First-principles data

With r²SCAN+rVV10, we obtain for the reaction CoCp(CO)2 → Co(CO)2* + C5H5* (CoCp(CO)2 = dicarbonyl(cyclopentadienyl)cobalt) on OH-terminated amorphous HfO2 (6.7 OH nm⁻²) (1.19 nm² cell) (remark: this method missed its lab check on barriers; a lower path may exist; one patch of a glass that a learned potential made; the saddle may be that of another motion) an Ea from the adsorbed state of 2.29 eV and an apparent barrier (transition state vs. separated reactants) of 1.28 eV.

With optB88-vdW//r²SCAN+rVV10, we obtain for the reaction C2H5O* → C2H5* + O* at a full inhibitor layer of ethanol (bound by EtOH → C2H5O* + ½ H2; 6.7 per nm²) on bare TiN(100) (1.78 nm² cell) (remark: r2SCAN+rVV10 missed its lab check on layers' densities and losses; the products may lie far above their lowest places) a reaction energy before product desorption of 0.84 eV.